PET-OMat-S (machine-learned potential) predicts that GaAlAsSb (R3m) has an E_f of -0.26 eV/atom.
PBE predicts that L12 NbCo3 (Pm-3m) (at 7.5 GPa) has a density of electronic states g(E) within roughly 0.2 eV on either side of the Fermi level of 1.003 states/eV per atom and a mean Fermi velocity ⟨v_F⟩ of 2.583 10⁵ m/s.